Simulation summary

Cd$_3$BeSe$_4$ (cadmium beryllium selenide) [P$\bar{4}$3m], silicon atom occupying a selenium lattice site; r²SCAN+rVV10, against HSE06's band edges; donor level below the CBM 1.49 eV
ordered MgSe$_{0.75}$S$_{0.25}$ [R3m], copper atom occupying a magnesium lattice site; r²SCAN+rVV10, against HSE06's band edges; donor level below the CBM 3.24 eV; energy of the defect's acceptor level (E$_{VBM}$ = 0) 1.57 eV; energy separation between the deepest defect level and the nearest band edge 1.57 eV; defect PL peak position 1.79 eV; classical capture barrier height in the configuration coordinate diagram 2.42 eV